{"formula": "La3Au3Sb4", "sg": "I-43d", "case": "temperature: 300, doping: 20", "xc": "a relaxation time of 10 fs in r2SCAN with spin-orbit coupling", "peak power factor with electrons at 300 K for 10 fs [μW/(cm K²)]": 12.4, "peak power factor with holes at 300 K for 10 fs [μW/(cm K²)]": 11.3}
{"formula": "orthorhombic Cs₂CuSb", "sg": "#63", "case": "temperature: 300, doping: 20", "xc": "a relaxation time of 10 fs in r2SCAN with spin-orbit coupling", "peak power factor with electrons at 300 K for 10 fs [μW/(cm K²)]": 24.1, "peak power factor with holes at 300 K for 10 fs [μW/(cm K²)]": 9.5}